Within PBEsol, tetragonal O2Zr (applied [001]–[110] shear of +2.25%) is found to have an electron effective mass of 0.76 m_e.

Within rev-vdW-DF2, tetragonal O (I4/mmm, tetragonal) (under a pressure of 4 GPa, initially Fmmm) (remark: doubtful: the cell's symmetry or starting geometry may have kept it from a lower structure) is found to have a volume of 9.7 Å³/atom.

Within r²SCAN, orthorhombic Ag2PbPd3 (Cmmm, orthorhombic) is found to have a formation energy of -0.18 eV/atom.

Within r²SCAN, tetragonal In3Rh (P42/mnm, tetragonal) (+2.25% (110) biaxial strain) is found to have a density of states within about 0.4 eV of the Fermi level of 0.354 states/eV per atom, an energy relative to the unstrained cell of 10.50 meV/atom and a mean in-plane stress, positive in tension of 3.144 GPa.

tetragonal HfIn5Ir (P4/mmm, tetragonal) was studied in HSE06, where its formation energy equals -0.22 eV/atom.

rhombohedral Al5N3PSb (R3m, rhombohedral) (in the Al5N3PAs lattice) was studied in r²SCAN, where its mean distance to the nearest neighbour equals 2.011 Å and its mean distance from the Sb site to its 4 nearest neighbours equals 2.533 Å.

trigonal In3Ni4Y2 (P-3m1, trigonal) (in the Y2Pd4In3 lattice) was studied in r²SCAN, where its mean distance to the nearest neighbour equals 2.634 Å and its mean distance from the Ni site to its first shell of neighbours equals 3.059 Å.

orthorhombic CN6O (Pnma, orthorhombic) (+2.25% (001) biaxial strain) was studied in rev-vdW-DF2, where its theoretical smallest direct gap equals 3.550 eV.

Mg2Pd (Fm-3m) was studied in rVV10, where its volume equals 21.0 Å³/atom.

monoclinic Au5Cu (C2/m, monoclinic) was studied in r2SCAN-L (remark: doubtful: it includes the strain energy of another functional's geometry), where its formation energy equals 0.01 eV/atom.

Within LDA, trigonal Bi2GaIn (P3m1, trigonal) is found to have a density of states within about 0.2 eV of the Fermi level of 0.091 states/eV per atom.

Within r²SCAN, orthorhombic AlBa3GeSn2 (Imm2, orthorhombic) is found to have an elastic Debye temperature of 209.0 K.